First-principles data

Crystal, Space group, System, Theory, Remark, Energy of substitution [eV]
rhombohedral SbI3, R-3, "Ge substituting for Sb, under -0.5% of biaxial strain in the (0001) plane, 1 in 8", PBEsol+D3, doubtful: it includes the strain energy of another functional's geometry, 0.57
As2Ga3InSb2, P3m1, "Al replacing Ga (site 3 of 3), +1.6% biaxial strain in the (0001) plane, 1/12 doping", PBE, -, -0.18
HgP4, P2_1/c, "S replacing P (next to 2 P), 1 out of 24", PBEsol, doubtful: it relaxed to a cell whose proportions differ from the given one's by over 8%, 0.46
Ag5IO6, R-3c, "Cu replacing Ag (9-fold site), 1 out of 10", PBEsol, -, 0.04
ordered Hg0.5Zn0.5S, P3m1, "P replacing S (site 1 of 6), 1 out of 18", PET-OMat-S (machine-learned potential), -, 1.36
Cd5S2SeTe2, Cm, "Cl replacing S (site 2 of 2), 1 out of 6", r²SCAN, -, 0.49
ordered Cd0.5Zn0.5Te, R3m, "Sb replacing Zn, 1 out of 7", PBE, doubtful, 2.19
AsGa3Sb2, I-4m2, "Se replacing As, 1 out of 5", r²SCAN, -, 0.31
ordered Ga1.5Al0.5O3, R3, "In replacing Al, 1 out of 4", PET-OMat-S (machine-learned potential), -, 4.24
beta-Ag2Se, -, "S replacing Se, 1 out of 8", PBEsol, -, 0.06
ordered InP0.5As0.5, C222, "Si replacing As, +1% biaxial strain in the (110) plane (cubic {100}), 1 in 8 substituted", PBE+D3, doubtful, 1.55
HfSn3O8, C2/m, "N substituting for O (site 3 of 3), 1 in 16", LDA, -, 4.79
NiAs-type PtSn, P63/mmc, "Au substituting for Pt, 1 in 16", PBEsol, -, 0.92
AlB2-type B2Y, -, "Cl replacing B, -1% biaxial strain in the (0001) plane, 1/16 doping", PBE, -, 1.09
NiAs-type CuSn, P6_3/mmc, "Zn replacing Cu, 1 out of 16", PBEsol, -, 0.25
Cl2Co, I-42d, "Ga replacing Co, 1 out of 10", MACE-MPA-0 (machine-learned potential), -, -1.53